1. ScAl7N8 (Cm), Pb on Sc's site, an ordered alloy: r²SCAN with HSE06 band edges (remark: this method missed its lab check) maximum stable charge state 1 e, lowest value of q among the stable charge states -1 e